Simulation summary

formula, system, functional, remark, bond length d(Zn-Sb) [Å], d(Zn–O_surf) [Å], height relative to the topmost heavy atom of the surface before adsorption [Å]
α-cristobalite SiO₂(101) surface with 4.9 single silanol groups per nm², "Zn atom (in C6H18SbSi2Zn; bonded to Sb, and to O of the surface) of the adsorbed product of the step O-ZnCl* + Sb(SiMe3)3 → O-Zn(Sb(SiMe3)2)* + SiMe3Cl (earlier: ZnCl2 binds at O-H and loses Cl as HCl), coverage 0.61 per nm²", r2SCAN+rVV10, the product may have lower forms, 2.50, 1.82, 0.6